{"compound": "Rb5SbO5", "space_group": "C2", "method": "r2SCAN meta-GGA", "V/N [Å³ per atom]": 21.5}
{"compound": "hexagonal Hf4Zr3 intermetallic", "space_group": "P63/m, #176", "method": "r2SCAN meta-GGA", "V/N [Å³ per atom]": 22.9}